We ran r2SCAN meta-GGA on rhodium fluoride (Rh₂F₁₃) (P1̄) and found that its heat of formation is -1.28 eV per atom. When Th₃Si₄I₂ (P3̄m1) is calculated with r²SCAN+rVV10, the heat of formation is -0.90 eV per atom. We ran r²SCAN+rVV10 on thallium copper selenide (TlCu₄Se₃) (P4/mmm) and found that its heat of formation is -0.23 eV per atom. Experimentally, NaBF4 (Cmcm) has a formation enthalpy of -1774 kJ/mol (single crystal, 298 K). We ran DFT (PBE) on NaBF₄ (Cmcm) and found that its heat of formation is -2.95 eV per atom.